Computed values

1. PtIr₃Cu₆ in P6̄m2, substitutional Pb on the Pt site, 25% Pb substitution: DFT (r2SCAN) density of states within about 0.4 eV of the Fermi level 0.735 states/eV per atom
2. InSbSe3 in R3m: MS2 (remark: doubtful: it includes the strain energy of another functional's geometry) formation energy -0.38 eV/atom
3. ZrHfO₄ (010) surface in Pmmn, 3.6 Å slab: DFT (PBE) (remark: doubtful: it includes the strain energy of another functional's geometry) surface energy 0.88 J/m2
4. NiPtSi₂ (100) surface in Pmn2₁, 7.0 Å slab: rVV10 theoretical band gap 0.00 eV
5. ZrTaN, (100)-oriented slab, ca. 8 Å thick, outermost zirconium exchanged for niobium: AM05 work function 3.73 eV
6. Ta2NbWC4 in P3m1: DFT (PBEsol) lattice constant a 3.110 Å, lattice constant c 10.53 Å
7. NiVSi in F4̄3m, substitutional Fe on the Ni site, 25% Fe substitution: DFT (LDA) net spin moment of the cell 1.436 μB, largest spin moment on one atom 0.388 μB
8. half-Heusler PtMnSb (110) surface, 4.3 Å slab: DFT (PBE) work function 4.31 eV